Simulation summary

Formula, System, Theory, Remark, Closest-approach distance at 300 eV [Å], Closest-approach distance at 1000 eV [Å], Closest-approach distance at 3000 eV [Å]
"Lu–Ta pair (neutral atoms, isolated)", "lowest electronic state found, head-on collision, vs. center-of-mass energy", scalar-relativistic PBE0, not checked against measurements, 0.968, 0.747, 0.570